Calculated properties

Within HISS, Pd2PtCu2 in Pm is found to have a ΔH_mix relative to Pt3Cu2 (R-3m) and Pd3Cu2 (R-3m) of 3.495 meV per atom.